First-principles data

BaNb0.5Mo0.5O3 (space group Pm-3m, #221), configurationally random alloy; r²SCAN+U; formation energy: -3.0 eV per atom
AuAgBa4 (space group C2/c, #15); r²SCAN+rVV10; formation energy: -0.3 eV per atom
Ta2ScS6 (space group C2/m, #12); r²SCAN+rVV10; formation energy: -1.4 eV per atom
Ga7AlP8 (space group F-43m); r2SCAN meta-GGA; formation energy: -0.6 eV per atom
InAs0.511P0.489 (space group F-43m, #216), configurationally random alloy; r²SCAN+rVV10; formation energy: -0.4 eV per atom
GdSc0.125Al0.875O3 (space group Pnma, #62), configurationally random alloy; r2SCAN meta-GGA; formation energy: -3.6 eV per atom
AgCuZnSnS4 (space group I-42m), random alloy; r2SCAN meta-GGA; formation energy: -0.5 eV per atom
V7Ba8O22 (space group C2/m, #12); r²SCAN+U; formation energy: -3.0 eV per atom
BiMnO5P (space group P21/c, #14); r²SCAN+U; formation energy: -2.2 eV per atom
W0.25Fe0.75 (space group Im-3m), random alloy; r2SCAN meta-GGA; formation energy: 0.1 eV per atom
GeSi2As3 (space group C2/m); r²SCAN+rVV10; formation energy: -0.1 eV per atom
Rh3P2 (space group P-4m2, #115); r2SCAN meta-GGA; formation energy: -0.8 eV per atom
MgLaGeBr (space group R-3m, #166); r²SCAN+rVV10; formation energy: -1.3 eV per atom
HfY5N6 (space group C2/m, #12); r2SCAN meta-GGA; formation energy: -2.0 eV per atom
PbMgPrLa (space group F-43m, #216); r2SCAN meta-GGA; formation energy: -0.4 eV per atom
Pb0.095Ba0.905TiO3 (space group P4mm, #99), configurationally random alloy; r2SCAN meta-GGA (remark: The cell didn't keep the structure that is given, since the atoms of one kind of site moved 0.10 Å together, so its values are those of a distorted form); formation energy: -3.3 eV per atom
Ti0.5Ta0.5Fe2 (space group P63/mmc), random alloy; r2SCAN meta-GGA; formation energy: -0.1 eV per atom
Ba0.743Sn0.257Te (space group Fm-3m, #225), configurationally random alloy; r²SCAN+rVV10; formation energy: -1.6 eV per atom
PtTe1.48Se0.52 (space group P-3m1), random alloy; r²SCAN+rVV10; formation energy: -0.4 eV per atom
SnTe0.5S0.5 (space group Pnma, #62), configurationally random alloy; r²SCAN+rVV10; formation energy: -0.4 eV per atom
ordered Ga0.5Al0.5P (space group R3m, #160); r2SCAN meta-GGA; formation energy: -0.6 eV per atom
Sc4GeSe3 (space group I4/mmm, #139); r2SCAN meta-GGA; formation energy: -1.7 eV per atom
Y2Si2O7 (space group P21/m); r2SCAN meta-GGA; formation energy: -3.5 eV per atom
CaSn0.875V0.125O3 (space group Pnma, #62), configurationally random alloy; r²SCAN+U; formation energy: -2.6 eV per atom